Calculated properties

| crystal | space group | case | method | remark | surface energy [J/m2] |
|---|---|---|---|---|---|
| (010)-oriented NaO surface | Immm | film thickness 14.5 Å | r2SCAN+rVV10 | - | 0.7 |
| (101)-oriented TaW₆ surface | I4/mmm | film thickness 9.4 Å | PET-OMAD-S (machine-learned potential) | - | 4.1 |
| (110)-oriented SrSbS₂I surface | P2₁/m | film thickness 16.8 Å | HISS | doubtful: it includes the strain energy of another functional's geometry | 0.1 |
| (112̄0)-oriented IrCo₂ surface | P6̄m2 | film thickness 6.5 Å | DFT-PBEsol | not the ground state | 3.0 |
| Hf4AuZnN2 | P-6m2 | (11-20) surface, 8.0 Å film | DFT-HSE06 | doubtful: it includes the strain energy of another functional's geometry | 2.0 |
| (100)-oriented PdCu₃ surface | I4/mmm | film thickness 5.5 Å | PET-OMat-S (machine-learned potential) | - | 1.6 |
| (101̄1)-oriented Nb₇Rh₆ surface | R3̄m | film thickness 13.3 Å | DFT-HSE06 | doubtful: it includes the strain energy of another functional's geometry | 2.7 |
| (101̄0)-oriented Be₂Re surface | P6₃/mmc | film thickness 11.3 Å | DFT-PBEsol | - | 4.0 |
| (110)-oriented RuIr₄Co₃ surface | P4/mmm | film thickness 3.7 Å | DFT-PBEsol | - | 3.3 |
| (100)-oriented MgPd₈ surface | I4/mmm | film thickness 16.5 Å | DFT-PBEsol | - | 2.0 |
| Ti2V2W3 | R-3m | (10-11) surface, 3.7 Å film | DFT-PBEsol | - | 2.9 |
| (100)-oriented Pd₃Zn₂O₈ surface | C2/m | film thickness 9.4 Å | rMS-RPBEl | doubtful: it includes the strain energy of another functional's geometry | 0.2 |
| CrFeSi | F-43m | (110) surface, 16.8 Å film | TM | - | 3.2 |
| MgCd2Hg2S5 | I-4m2 | (100) surface, 8.3 Å film | DFT-r2SCAN | - | 0.4 |
| CoNi2Cu | I4/mmm | (100) surface, 3.5 Å film | SevenNet-l3i5 (machine-learned potential) | - | 1.9 |
| (110)-oriented Ag₇Cu surface | P4/mmm | film thickness 10.1 Å | DFT-r2SCAN | - | 1.0 |
| (010)-oriented Mg₂CdO₃ surface | Cc | film thickness 5.0 Å | HISS | doubtful: it includes the strain energy of another functional's geometry | 1.2 |
| (100)-oriented ordered AlP₀.₆As₀.₄ surface | C2 | film thickness 4.4 Å | HISS | doubtful: it includes the strain energy of another functional's geometry | 1.5 |
| Ti3N | R-3c | (10-10) surface, 7.3 Å film | PET-MAD-S 1.6 (machine-learned potential) | - | 2.6 |
| (010)-oriented Bi₂InS₄I surface | C2/m | film thickness 9.8 Å | DFT (LDA) | doubtful: it includes the strain energy of another functional's geometry | 0.6 |
| (110)-oriented ordered TiTa₀.₅Nb₀.₅C₂ surface | P4mm | film thickness 6.6 Å | DFT-r2SCAN | - | 1.7 |
| (110)-oriented CuZnBi surface | F4̄3m | film thickness 10.9 Å | DFT-PBEsol | - | 0.7 |
| KAsF6 | C2/m | (010) surface, 11.5 Å film | DFT-r2SCAN | - | 0.1 |
| Y2PdGe | P21/m | (010) surface, 12.8 Å film | DFT-HSE06 | doubtful: it includes the strain energy of another functional's geometry | 1.3 |